Computed values

Sn2Ge2Si3 (R3m, No. 160) was studied in r2SCAN, where its formation enthalpy equals 0.11 eV atom⁻¹.